Calculated properties

- α-cristobalite SiO2(101) with 4.9 single silanols per nm², reaction O-H* + SiMe3Cl + pyridine → O-SiMe3* + pyridine·HCl (first ligand exchange), 1.63 nm² cell: r²SCAN+rVV10 qB(reacting O, TS) -1.59 e, qB(reacting H, TS) 0.56 e, qB(reacting Si, TS) 2.95 e, qB(reacting Cl, TS) -0.78 e, qB(reacting N, TS) -1.36 e
- a-Al2O3 with an OH site density of 7.2 sites/nm², reaction O-H* + MoCl5 → O-MoCl4* + HCl at a full inhibitor layer of 1,2,4-triazole (bound by triazole + OH* → C2H2N3* + H2O; 2.7 per nm²), simulation cell cross-section 1.11 nm²: r²SCAN+rVV10 (remark: one patch of a glass that a learned potential made; the slab has a lower form) QTAIM charge of the reacting O atom at the transition state -1.22 e, QTAIM charge of the reacting H atom at the transition state 0.51 e, QTAIM charge of the reacting Mo atom at the transition state 2.20 e, QTAIM charge of the reacting Cl atom at the transition state -0.52 e